## Mg3BiPAs2 [P-6m2], at 1 GPa
PET-OMAD-S+D3(BJ) (machine-learned potential) results
lowest zone-center optical phonon frequency (negative if imaginary): -32.82 cm⁻¹